DFT results

* Ga monomer on Ru(0001): r2SCAN+rVV10 (remark: the program warned about an electronic state) relative energy of the hcp site with respect to the fcc site -0.116 eV